DFT results

zincblende GaAs [F-43m, No. 216], v(Ga)-Si(Ga) associate, charge -1, spin 1/2, about C1 symmetry, nucleus: As with 4 Ga at 2.45 to 2.48 Å, 4.08 Å from the atom with the most spin | HSE06 (remark: the sign means little, as η is near 1) | quadrupole coupling eQVzz/h of ⁷⁵As: 9.23 MHz | field-gradient asymmetry η: 0.90